DFT-PBEsol run on LiNbO3(001) surface [C2/c, monoclinic], d_slab = 4.9 Å finished: electron affinity χ = 3.39 eV [observed: LiNbO3 (R3c): electron affinity = 1.5 eV]
HSE06+D3(BJ) run on ordered Ga0.5Al0.5P(11-20) surface [P3m1, trigonal], d_slab = 5.7 Å finished: electron affinity χ = 4.32 eV
r2SCAN+SOC run on ordered Sn0.5Ge0.5(001) surface [Pmma, orthorhombic], 6.2 Å layer with hydrogen surface passivation finished: electron affinity χ = 4.09 eV
DFT-PBEsol run on YScInN3(110) surface [I4mm, tetragonal], d_slab = 9.4 Å finished: electron affinity χ = 2.87 eV
DFT-PBEsol run on 2H-ZnSe(11-20) surface, d_slab = 4.0 Å finished: electron affinity χ = 3.25 eV [observed: ZnSe (F-43m): electron affinity = 3.9 eV]
DFT-PBE run on In3PSb2(010) surface [Imm2, orthorhombic], d_slab = 6.7 Å finished: electron affinity χ = 4.45 eV
PBE0@PBE run on Rb2CO3(10-11) surface [P63/mcm, hexagonal], d_slab = 6.1 Å finished: electron affinity χ = 0.45 eV
DFT-PBEsol run on WSeTe, neutral selenium-site vacancy in a sheet, 36 atoms/cell (remark: doubtful) finished: electron affinity χ = 4.18 eV